First-principles data

Formula & Space group & Case & Method & Mean outward shift of the defect site's first shell of neighbours [Å] & Largest shift of a host atom [Å] \\
\hline
AlIn2GaO6 & P-6m2 & neutral O vacancy (next to 1 Ga and 3 In), 40-atom cell & GGA-PBE & -0.002 & 0.188 \\